Calculated properties

a-HfO2 (F coverage: 6.7 nm⁻²), bis(ethylcyclopentadienyl)ruthenium adsorbed on a full inhibitor layer of aniline (bound by aniline → aniline*; 3.3 per nm²), less one molecule per cell,, 1.19 nm² supercell; HSE06-D3(BJ)//r2SCAN+rVV10 (remark: not checked against measurements; one patch of a glass that a learned potential made; the slab has a lower form); adsorption energy of the intact molecule, negative when bound -1.23 eV
clean TiN (100) facet, reaction Ru(EtCp)2 → C14H17Ru* + H* (by C-H scission, on the surface's metal atoms; Ru(EtCp)2 = bis(ethylcyclopentadienyl)ruthenium) at a full inhibitor layer of benzaldehyde (bound by benzaldehyde → benzaldehyde*; 2.2 per nm²), less one molecule per cell,, 1.78 nm² supercell, gas pressure 10 Pa; transition-state theory on optB88-vdW//r2SCAN+rVV10 (remark: not checked against measurements; a higher saddle may lie on the way; no saddle was found; the products lie above the transition state; with estimated vibrations); log10 of the reactive sticking probability at 250 °C 0.0
clean Cu(111), tricarbonyl(trimethylenemethane)ruthenium adsorbed on a full inhibitor layer of 1-hexene (bound by BuCHCH2 → C6H11* + ½ H2; 2.7 per nm²), 1.48 nm² supercell; transition-state theory on rev-vdW-DF2//r2SCAN+rVV10 (remark: not checked against measurements; with estimated vibrations); Arrhenius activation energy of molecular desorption at 250 °C 0.52 eV; log10 of the molecular desorption rate constant in s⁻¹ at 150 °C 11.3; log10 of the molecular desorption rate constant in s⁻¹ at 250 °C 12.5
a-SiO2 slab with 4.1 surface OH per nm², reaction O-H* + MoO2Cl2 → O-MoO2Cl* + HCl at a full inhibitor layer of phenylphosphonic acid (bound by PhPO3H2 + OH* → PC6H6O3* + H2O; 3.4 per nm²), 1.45 nm² supercell, gas pressure 10 Pa; transition-state theory on r2SCAN+rVV10 (remark: not checked against measurements; a higher saddle may lie on the way; a surface atom is drawn up, over an unknown barrier; an unconfirmed saddle; one patch of a glass that a learned potential made; the slab has a lower form; with estimated vibrations); log10 of the attempt frequency for reaction from the adsorbed state in s⁻¹ at 400 °C 13.2; lg(k/s⁻¹) for the reaction starting from the adsorbed state, 400 °C -4.4
clean Ru(0001), reaction [C6H8]H* + RuO4 → [C6H8]ORuO2(OH)* at a full inhibitor layer of 1-hexyne (bound by BuCCH → C6H9* + ½ H2; 6.3 per nm²), 1.57 nm² supercell, gas pressure 10 Pa; transition-state theory on r2SCAN+rVV10 (remark: not checked against measurements; an unconfirmed saddle; the adsorbed precursor is ionized, so this holds only at about one per cell; with estimated vibrations); log₁₀ of the net reaction rate per surface site (s⁻¹) at 150 °C, side reactions ignored -6.0; log₁₀ of the net reaction rate per surface site (s⁻¹) at 250 °C, side reactions ignored -4.9; log₁₀ of the net reaction rate per surface site (s⁻¹) at 350 °C, side reactions ignored -4.2
clean W(110), reaction Mo(PhEt)2 → C16H19Mo* + H* (by C-H scission; Mo(PhEt)2 = bis(ethylbenzene)molybdenum) at a full inhibitor layer of butanethiol (bound by BuSH → C4H9S* + ½ H2; 6.1 per nm²), less one molecule per cell,, 1.48 nm² supercell, gas pressure 10 Pa; transition-state theory on rev-vdW-DF2//r2SCAN+rVV10 (remark: not checked against measurements; an unconfirmed saddle; the reference layer relaxed to a lower form; with estimated vibrations); Arrhenius activation energy Ea with the adsorbed state as initial state, T = 250 °C 1.40 eV; lg(k/s⁻¹) for the reaction starting from the adsorbed state, 250 °C -1.9; log10(k_−1/s⁻¹) for the reverse step at 250 °C 10.7